Simulation summary

Compound & Symmetry & Case & Theory & Remark & Result & measured \\
\hline
GaAl$_{2}$PAs$_{2}$ & P3m1, no. 156 & -0.5% uniaxial strain along [0001] & GFN1-xTB (tight binding) & - & volume 22 Å³ per atom & - \\
rock salt HfN & Fm$\bar{3}$m, no. 225 & - & RPBE & without LO-TO splitting & highest zone-center phonon 468 cm⁻¹ & - \\
In$_{6}$PAs$_{2}$Sb$_{3}$ & Cm, no. 8 & +1% biaxial strain in the (100) plane & PW91 & - & density of states within about 0.4 eV of the Fermi level 0.442 states/eV per atom & - \\
GeSiO$_{4}$ & Cm, no. 8 & Cm order with 50% unlike pairs & HSE & doubtful: it includes the strain energy of another functional's geometry & energy relative to the Cm order with 75% unlike pairs -0.646 meV/atom & - \\
CoCu$_{5}$Sn$_{6}$ & P$\bar{3}$m1, no. 164 & -1% uniaxial strain along [1-100] & PET-OMat-S (machine-learned potential) & - & energy relative to the unstrained cell 0.397 meV/atom; uniaxial stress, positive in tension -0.668 GPa & - \\
HfTiO$_{4}$ & P$\bar{4}$2$_{1}$m, no. 113 & on the lattice of HfSnO4 & GGA-PBEsol & - & lowest optical phonon at the zone centre (negative if imaginary) -134.6 cm⁻¹; mean electronic relative permittivity 6.018; long-wavelength refractive index (mean over directions) 2.453; birefringence (extraordinary less ordinary index) 0.137 & HfTiO4 (orthorhombic, Pbcn): refractive index 2.08 (film, at 550 nm, as deposited, XPS Hf:Ti 0.48:0.52) \\
RhCu$_{3}$Al$_{8}$ & C2, no. 5 & +1.2% biaxial strain in the (001) plane & MACE-MPA-0 (machine-learned potential) & - & energy relative to the unstrained cell 2.226 meV/atom; mean in-plane stress, positive in tension 1.943 GPa & - \\
BaCaZr$_{2}$O$_{6}$ & Pm, no. 6 & - & SevenNet-l3i5 (machine-learned potential) & - & volume 15 Å³ per atom & - \\